At the r2SCAN-D4 on a saddle from the learned potential OrbMol-v2 level, the gas-phase oxidative addition of GeH4 to PtCl2(CO) to form PtH(GeH3)Cl2(CO) (remark: not checked against measurements; DFT didn't confirm this saddle) shows an E_el(TS) − E_el(separated reactants) for singlet step 2 of 2 of -86.1 kJ mol⁻¹.